Calculated properties

r2SCAN run on Ba2MgPt4Ga3 in P-4m2, #115 finished: reflectance trough wavelength = 670 nm, dip reflectivity R_dip = 56 %
r2SCAN run on Sr2PdAl6 in P-3m1, #164 finished: elastic stiffness C11 = 82.4 GPa, elastic stiffness C12 = 50.3 GPa, elastic stiffness C13 = 41.6 GPa, elastic stiffness C33 = 122 GPa, elastic stiffness C44 = 39.7 GPa, elastic stiffness C14 = 10.6 GPa
r2SCAN run on Zn2Ga6Sn in C2/m, #12 finished: 450 nm reflectance = 83 %, 550 nm reflectance = 82 %, 633 nm reflectance = 83 %, 650 nm reflectance = 83 %
r2SCAN run on AgScCr2O8 in I-4m2, #119 finished: elastic stiffness C11 = 180 GPa, elastic stiffness C12 = 45.5 GPa, elastic stiffness C13 = 86.9 GPa, elastic stiffness C33 = 227 GPa, elastic stiffness C44 = 24.7 GPa, elastic stiffness C66 = 13.7 GPa